## cubic Ir (Fm-3m), unsupported 0.68-nm-thick nanosheet with (110) faces, made, 5-atomic-layer slab, ordered H adsorption on the top side at a coverage of 9.5 × 10¹⁴ atoms/cm², conduction along [1-10] at 300 K
RPBE on rescaled r²SCAN geometries results
remark: not checked against measurements; functionals differ widely on its moments
width-normalized ballistic conductance at ΔE_F = -0.2 eV: 11.4 G₀/nm
width-normalized ballistic conductance at ΔE_F = -0.1 eV: 14.4 G₀/nm
width-normalized ballistic conductance at ΔE_F = +0.1 eV: 13.7 G₀/nm
width-normalized ballistic conductance at ΔE_F = +0.2 eV: 13.8 G₀/nm

## MoSi2 (I4/mmm), free-standing 0.23 nm thick (110) film, 1 atomic layer, 300 K, current along [1-1-1]
RPBE on rescaled r²SCAN geometries results
remark: not checked against measurements
width-normalized ballistic conductance at ΔE_F = -0.2 eV: 4.48 G₀/nm
width-normalized ballistic conductance at ΔE_F = -0.1 eV: 4.84 G₀/nm
width-normalized ballistic conductance at ΔE_F = +0.1 eV: 5.35 G₀/nm
width-normalized ballistic conductance at ΔE_F = +0.2 eV: 5.20 G₀/nm

## orthorhombic TiSi2 (titanium silicide) (Fddd), unsupported 2.34-nm-thick nanosheet with (001) faces, made, a < b < c setting, 11 atomic planes, 300 K, I ∥ [100]
PBEsol on rescaled r²SCAN geometries results
remark: not checked against measurements
width-normalised Sharvin conductance G_Sh/W: 15.3 G₀/nm
area-specific ballistic conductance G_bal/A: 0.509 ×10¹⁵ S/m²
ballistic G/A as a fraction of the bulk value: 0.756
σ/σ_bulk in the constant relaxation time approximation with τ = τ_bulk: 0.558

## CoAl (Pm-3m), free-standing 0.8 nm thick (110) film, 4 atomic layers, with 8.9 Cl atoms/nm² adsorbed in an ordered layer on the top face, 300 K, current along [001]
DFT (PBEsol) results
remark: not checked against measurements; the adsorbed atoms are so close that they probably repel and overlap
width-normalized ballistic conductance at ΔE_F = -0.2 eV: 12.5 G₀/nm
width-normalized ballistic conductance at ΔE_F = -0.1 eV: 10.7 G₀/nm
width-normalized ballistic conductance at ΔE_F = +0.1 eV: 7.58 G₀/nm
width-normalized ballistic conductance at ΔE_F = +0.2 eV: 6.75 G₀/nm

## hexagonal Os (P6_3/mmc), unsupported 2.38-nm-thick nanosheet with (0001) faces, made, thickness 11 ML, temperature 300 K, current direction [11-20]
PBEsol on rescaled r²SCAN geometries results
remark: not checked against measurements
width-normalized ballistic conductance at ΔE_F = -0.2 eV: 39.0 G₀/nm
width-normalized ballistic conductance at ΔE_F = -0.1 eV: 38.7 G₀/nm
width-normalized ballistic conductance at ΔE_F = +0.1 eV: 38.9 G₀/nm
width-normalized ballistic conductance at ΔE_F = +0.2 eV: 39.1 G₀/nm

## cubic intermetallic RhAl (Pm-3m), unsupported 1.89-nm-thick nanosheet with (110) faces, made, thickness 9 ML, temperature 300 K, current direction [001]
PBEsol on rescaled r²SCAN geometries results
remark: not checked against measurements
width-normalized ballistic conductance at ΔE_F = -0.2 eV: 12.5 G₀/nm
width-normalized ballistic conductance at ΔE_F = -0.1 eV: 12.6 G₀/nm
width-normalized ballistic conductance at ΔE_F = +0.1 eV: 13.5 G₀/nm
width-normalized ballistic conductance at ΔE_F = +0.2 eV: 14.1 G₀/nm

## tetragonal intermetallic CuAl2 (I4/mcm), unsupported 0.75-nm-thick nanosheet with (101) faces, made, 12 atomic layers thick, terminated on each side by Al 0.34 Å above the next Cu plane before relaxation, current in the [010] direction at 300 K
RPBE on rescaled r²SCAN geometries results
remark: not checked against measurements
width-normalized ballistic conductance at ΔE_F = -0.2 eV: 6.60 G₀/nm
width-normalized ballistic conductance at ΔE_F = -0.1 eV: 6.31 G₀/nm
width-normalized ballistic conductance at ΔE_F = +0.1 eV: 7.09 G₀/nm
width-normalized ballistic conductance at ΔE_F = +0.2 eV: 7.38 G₀/nm

## cubic Pt (Fm-3m), unsupported 0.78-nm-thick nanosheet with (100) faces, made, thickness 4 ML, temperature 300 K, current direction [001]
RPBE on rescaled PBEsol geometries results
remark: not checked against measurements
width-normalized ballistic conductance at ΔE_F = -0.2 eV: 15.7 G₀/nm
width-normalized ballistic conductance at ΔE_F = -0.1 eV: 15.2 G₀/nm
width-normalized ballistic conductance at ΔE_F = +0.1 eV: 13.8 G₀/nm
width-normalized ballistic conductance at ΔE_F = +0.2 eV: 11.7 G₀/nm

## cubic intermetallic Al3Sc (Pm-3m), unsupported 1.02-nm-thick nanosheet with (100) faces, made, 5 atomic layers thick, Al-terminated top and bottom, top side covered with 6 ordered F adatoms per nm², current in the [011] direction at 300 K
RPBE on rescaled r²SCAN geometries results
remark: not checked against measurements
width-normalised Sharvin conductance G_Sh/W: 5.08 G₀/nm
area-specific ballistic conductance G_bal/A: 0.380 ×10¹⁵ S/m²
ballistic G/A as a fraction of the bulk value: 0.677
σ/σ_bulk in the constant relaxation time approximation with τ = τ_bulk: 0.505
ballistic conductance normalised by that of the bare film for the same transport direction: 0.704

## cubic Mo (Im-3m), unsupported 2.28-nm-thick nanosheet with (111) faces, made, thickness 25 ML, temperature 300 K, current direction [1-21]
DFT (r2SCAN) results
remark: not checked against measurements
width-normalised Sharvin conductance G_Sh/W: 13.9 G₀/nm
area-specific ballistic conductance G_bal/A: 0.475 ×10¹⁵ S/m²
ballistic G/A as a fraction of the bulk value: 0.398
σ/σ_bulk in the constant relaxation time approximation with τ = τ_bulk: 0.162

## orthorhombic NiSi (nickel silicide) (Pnma), unsupported 1.67-nm-thick nanosheet with (001) faces, made, 24 atomic layers thick, terminated on each side by Si 0.59 Å above the next Ni plane before relaxation, current in the [100] direction at 300 K
RPBE on rescaled r²SCAN geometries results
remark: not checked against measurements; a slightly lower magnetic state may exist
width-normalised Sharvin conductance G_Sh/W: 10.5 G₀/nm
area-specific ballistic conductance G_bal/A: 0.480 ×10¹⁵ S/m²
ballistic G/A as a fraction of the bulk value: 0.753
σ/σ_bulk in the constant relaxation time approximation with τ = τ_bulk: 0.562

## RuAl (Pm-3m), free-standing 0.78 nm thick (111) film, 9 atomic layers, both faces Al-terminated, with 6.5 Cl atoms/nm² adsorbed in an ordered layer on the top face, 300 K, current along [10-1]
DFT (r2SCAN) results
remark: not checked against measurements
width-normalized ballistic conductance at ΔE_F = -0.2 eV: 6.15 G₀/nm
width-normalized ballistic conductance at ΔE_F = -0.1 eV: 5.84 G₀/nm
width-normalized ballistic conductance at ΔE_F = +0.1 eV: 6.98 G₀/nm
width-normalized ballistic conductance at ΔE_F = +0.2 eV: 7.03 G₀/nm

## cubic intermetallic NiAl (Pm-3m), unsupported 1.82-nm-thick nanosheet with (110) faces, made, 9-atomic-layer slab, ordered F adsorption on the top side at a coverage of 8.6 × 10¹⁴ atoms/cm², conduction along [1-10] at 300 K
PBEsol on rescaled r²SCAN geometries results
remark: not checked against measurements
width-normalised Sharvin conductance G_Sh/W: 20.0 G₀/nm
area-specific ballistic conductance G_bal/A: 0.849 ×10¹⁵ S/m²
ballistic G/A as a fraction of the bulk value: 0.823
σ/σ_bulk in the constant relaxation time approximation with τ = τ_bulk: 0.665
ballistic conductance normalised by that of the bare film for the same transport direction: 0.938

## hexagonal WC (tungsten carbide) (P-6m2), unsupported 1.28-nm-thick nanosheet with (0001) faces, made, 9-atomic-layer slab, W termination on both surfaces, 300 K, current ∥ [1-100]
RPBE on rescaled r²SCAN geometries results
remark: not checked against measurements
width-normalized ballistic conductance at ΔE_F = -0.2 eV: 7.58 G₀/nm
width-normalized ballistic conductance at ΔE_F = -0.1 eV: 7.24 G₀/nm
width-normalized ballistic conductance at ΔE_F = +0.1 eV: 6.20 G₀/nm
width-normalized ballistic conductance at ΔE_F = +0.2 eV: 5.91 G₀/nm

## hexagonal Ru (P6_3/mmc), unsupported 0.68-nm-thick nanosheet with (11-20) faces, made, thickness 5 ML, temperature 300 K, current direction [0001]
DFT (r2SCAN) results
remark: not checked against measurements; magnetic here, unlike the bulk, perhaps spuriously; functionals differ widely on its moments
width-normalised Sharvin conductance G_Sh/W: 9.70 G₀/nm
area-specific ballistic conductance G_bal/A: 1.11 ×10¹⁵ S/m²
ballistic G/A as a fraction of the bulk value: 0.661
σ/σ_bulk in the constant relaxation time approximation with τ = τ_bulk: 0.406
ratio of majority-spin to total ballistic conductance: 50 %

## tetragonal TaAs (tantalum arsenide) (I4_1md), unsupported 1.21-nm-thick nanosheet with (100) faces, made, thickness 7 ML, temperature 300 K, current direction [001]
RPBE on rescaled r²SCAN geometries results
remark: not checked against measurements; functionals differ widely on its moments
width-normalized ballistic conductance at ΔE_F = -0.2 eV: 2.14 G₀/nm
width-normalized ballistic conductance at ΔE_F = -0.1 eV: 2.38 G₀/nm
width-normalized ballistic conductance at ΔE_F = +0.1 eV: 1.14 G₀/nm
width-normalized ballistic conductance at ΔE_F = +0.2 eV: 1.63 G₀/nm

## cubic intermetallic IrAl (Pm-3m), unsupported 2.96-nm-thick nanosheet with (110) faces, made, thickness 14 ML, temperature 300 K, current direction [001]
PBEsol on rescaled r²SCAN geometries results
remark: not checked against measurements
width-normalised Sharvin conductance G_Sh/W: 16.4 G₀/nm
area-specific ballistic conductance G_bal/A: 0.428 ×10¹⁵ S/m²
ballistic G/A as a fraction of the bulk value: 1.25
σ/σ_bulk in the constant relaxation time approximation with τ = τ_bulk: 1.01

## cubic CoSi2 (cobalt silicide) (Fm-3m), unsupported 1.23-nm-thick nanosheet with (111) faces, made, conduction along [1-21] at 300 K, slab of 12 atomic layers cleaved to leave Si 0.77 Å above the underlying Co plane on each face, ordered array of 8.2 O adatoms per nm² on the upper face
RPBE on rescaled r²SCAN geometries results
remark: not checked against measurements
width-normalized ballistic conductance at ΔE_F = -0.2 eV: 9.98 G₀/nm
width-normalized ballistic conductance at ΔE_F = -0.1 eV: 10.3 G₀/nm
width-normalized ballistic conductance at ΔE_F = +0.1 eV: 10.1 G₀/nm
width-normalized ballistic conductance at ΔE_F = +0.2 eV: 8.97 G₀/nm

## Rh (Fm-3m), free-standing 0.66 nm thick (111) film, 3 atomic layers, with 8 H atoms/nm² adsorbed in an ordered layer on the top face, 300 K, current along [1-21]
RPBE on rescaled r²SCAN geometries results
remark: not checked against measurements; functionals differ widely on its moments
width-normalized ballistic conductance at ΔE_F = -0.2 eV: 16.8 G₀/nm
width-normalized ballistic conductance at ΔE_F = -0.1 eV: 15.8 G₀/nm
width-normalized ballistic conductance at ΔE_F = +0.1 eV: 15.4 G₀/nm
width-normalized ballistic conductance at ΔE_F = +0.2 eV: 14.8 G₀/nm

## cubic Cu (Fm-3m), unsupported 1.24-nm-thick nanosheet with (111) faces, made, 6-atomic-layer slab, ordered O adsorption on the top side at a coverage of 9 × 10¹⁴ atoms/cm², conduction along [10-1] at 300 K
RPBE on rescaled r²SCAN geometries results
remark: not checked against measurements; functionals differ widely on its moments
width-normalised Sharvin conductance G_Sh/W: 11.9 G₀/nm
area-specific ballistic conductance G_bal/A: 0.723 ×10¹⁵ S/m²
ballistic G/A as a fraction of the bulk value: 0.646
σ/σ_bulk in the constant relaxation time approximation with τ = τ_bulk: 0.443
ballistic conductance normalised by that of the bare film for the same transport direction: 0.633

## cubic Co (Fm-3m), unsupported 1-nm-thick nanosheet with (111) faces, made, thickness 5 ML, temperature 300 K, current direction [1-21]
DFT (PBEsol) results
remark: not checked against measurements; a lower magnetic state may have been missed
width-normalized ballistic conductance at ΔE_F = -0.2 eV: 14.7 G₀/nm
width-normalized ballistic conductance at ΔE_F = -0.1 eV: 15.1 G₀/nm
width-normalized ballistic conductance at ΔE_F = +0.1 eV: 17.0 G₀/nm
width-normalized ballistic conductance at ΔE_F = +0.2 eV: 16.6 G₀/nm

## cubic Au (Fm-3m), unsupported 0.95-nm-thick nanosheet with (111) faces, made, thickness 4 ML, temperature 300 K, current direction [10-1]
PBEsol + non-self-consistent spin-orbit coupling on rescaled r²SCAN geometries results
remark: not checked against measurements
width-normalised Sharvin conductance G_Sh/W: 11.7 G₀/nm
area-specific ballistic conductance G_bal/A: 0.962 ×10¹⁵ S/m²
ballistic G/A as a fraction of the bulk value: 1.05
σ/σ_bulk in the constant relaxation time approximation with τ = τ_bulk: 1.01

## TiN (Fm-3m), free-standing 0.64 nm thick (100) film, 3 atomic layers, with 5.6 Cl atoms/nm² adsorbed in an ordered layer on the top face, 300 K, current along [011]
DFT (r2SCAN) results
remark: not checked against measurements
width-normalised Sharvin conductance G_Sh/W: 7.31 G₀/nm
area-specific ballistic conductance G_bal/A: 0.891 ×10¹⁵ S/m²
ballistic G/A as a fraction of the bulk value: 0.709
σ/σ_bulk in the constant relaxation time approximation with τ = τ_bulk: 0.615
ballistic conductance normalised by that of the bare film for the same transport direction: 0.756

## tetragonal WSi2 (tungsten silicide) (I4/mmm), unsupported 0.23-nm-thick nanosheet with (110) faces, made, 1 atom thick, at 300 K, current in the [1-10] direction
PBEsol on rescaled r²SCAN geometries results
remark: not checked against measurements
width-normalised Sharvin conductance G_Sh/W: 5.06 G₀/nm
area-specific ballistic conductance G_bal/A: 1.73 ×10¹⁵ S/m²
ballistic G/A as a fraction of the bulk value: 12.5
σ/σ_bulk in the constant relaxation time approximation with τ = τ_bulk: 16.1
ratio of majority-spin to total ballistic conductance: 40 %

## MoP (P-6m2), free-standing 1.11 nm thick (0001) film, 7 atomic layers, both faces Mo-terminated, 300 K, current along [1-100]
RPBE on rescaled r²SCAN geometries results
remark: not checked against measurements
width-normalized ballistic conductance at ΔE_F = -0.2 eV: 11.9 G₀/nm
width-normalized ballistic conductance at ΔE_F = -0.1 eV: 11.4 G₀/nm
width-normalized ballistic conductance at ΔE_F = +0.1 eV: 8.80 G₀/nm
width-normalized ballistic conductance at ΔE_F = +0.2 eV: 8.91 G₀/nm

## RuSi (Pm-3m), free-standing 0.76 nm thick (111) film, 9 atomic layers, both faces Si-terminated, 300 K, current along [1-21]
PBEsol on rescaled r²SCAN geometries results
remark: not checked against measurements
width-normalised Sharvin conductance G_Sh/W: 6.86 G₀/nm
area-specific ballistic conductance G_bal/A: 0.703 ×10¹⁵ S/m²
ballistic G/A as a fraction of the bulk value: 1.55
σ/σ_bulk in the constant relaxation time approximation with τ = τ_bulk: 0.821

## cubic RhSi (rhodium silicide) (P2_13), unsupported 1.08-nm-thick nanosheet with (111) faces, made, thickness: 16 atomic layers, surfaces: nonequivalent, top termination: Rh, cut 0.81 Å above the next Si layer, temperature: 300 K, current direction: [1-21]
DFT (r2SCAN) results
remark: not checked against measurements
width-normalized ballistic conductance at ΔE_F = -0.2 eV: 2.72 G₀/nm
width-normalized ballistic conductance at ΔE_F = -0.1 eV: 3.18 G₀/nm
width-normalized ballistic conductance at ΔE_F = +0.1 eV: 1.89 G₀/nm
width-normalized ballistic conductance at ΔE_F = +0.2 eV: 0.803 G₀/nm

## hexagonal TaN (tantalum nitride) (P-6m2), unsupported 0.76-nm-thick nanosheet with (10-10) faces, made, [0001] transport at 300 K, 6 atomic planes, top and bottom surfaces differ, upper one terminated by Ta
DFT (r2SCAN) results
remark: not checked against measurements
width-normalised Sharvin conductance G_Sh/W: 4.10 G₀/nm
area-specific ballistic conductance G_bal/A: 0.416 ×10¹⁵ S/m²
ballistic G/A as a fraction of the bulk value: 17.6
σ/σ_bulk in the constant relaxation time approximation with τ = τ_bulk: 20.4

## Ag (Fm-3m), free-standing 1.9 nm thick (111) film, 8 atomic layers, 300 K, current along [1-21]
DFT (r2SCAN) results
remark: not checked against measurements
width-normalised Sharvin conductance G_Sh/W: 20.7 G₀/nm
area-specific ballistic conductance G_bal/A: 0.847 ×10¹⁵ S/m²
ballistic G/A as a fraction of the bulk value: 0.976
σ/σ_bulk in the constant relaxation time approximation with τ = τ_bulk: 0.952

## tetragonal NbAs (niobium arsenide) (I4_1md), unsupported 1.77-nm-thick nanosheet with (001) faces, made, 12-atomic-layer asymmetric slab, ordered F adsorption on the Nb-terminated top side at 8.3 × 10¹⁴ atoms/cm², 300 K, conduction along the low-conductance in-plane <100> axis
DFT (r2SCAN) results
remark: not checked against measurements
width-normalized ballistic conductance at ΔE_F = -0.2 eV: 6.30 G₀/nm
width-normalized ballistic conductance at ΔE_F = -0.1 eV: 5.30 G₀/nm
width-normalized ballistic conductance at ΔE_F = +0.1 eV: 3.57 G₀/nm
width-normalized ballistic conductance at ΔE_F = +0.2 eV: 3.07 G₀/nm

## W (Im-3m), free-standing 1.75 nm thick (100) film, 11 atomic layers, 300 K, current along [001]
PBEsol + non-self-consistent spin-orbit coupling on rescaled r²SCAN geometries results
remark: not checked against measurements
width-normalised Sharvin conductance G_Sh/W: 11.9 G₀/nm
area-specific ballistic conductance G_bal/A: 0.532 ×10¹⁵ S/m²
ballistic G/A as a fraction of the bulk value: 0.598
σ/σ_bulk in the constant relaxation time approximation with τ = τ_bulk: 0.313

## cubic CoSi (cobalt silicide) (P2_13), unsupported 0.44-nm-thick nanosheet with (100) faces, made, 8 atomic planes, Co/Si-terminated top and bottom, each cut 0.87 Å above the next Co/Si plane, 300 K, J ∥ higher-σ in-plane <100> axis
DFT (r2SCAN) results
remark: not checked against measurements; the relaxation wasn't fully converged; magnetic here, unlike the bulk, perhaps spuriously; functionals differ widely on its moments
width-normalized ballistic conductance at ΔE_F = -0.2 eV: 3.94 G₀/nm
width-normalized ballistic conductance at ΔE_F = -0.1 eV: 3.87 G₀/nm
width-normalized ballistic conductance at ΔE_F = +0.1 eV: 3.43 G₀/nm
width-normalized ballistic conductance at ΔE_F = +0.2 eV: 3.32 G₀/nm